gaseous (COF)2, name: oxalyl fluoride by ωB97M-V//ωB97X-D3(BJ) → O 2p character of the excess-electron orbital in the relaxed anion 46 %, C 2p character of the excess-electron orbital in the relaxed anion 40 %, F 2p character of the excess-electron orbital in the relaxed anion 7 %, fraction of the excess-electron orbital not spanned by the occupied free-atom shells at the anion equilibrium geometry 7 %, root-mean-square radius of the excess electron's orbital at the optimized anion geometry 1.6 angstrom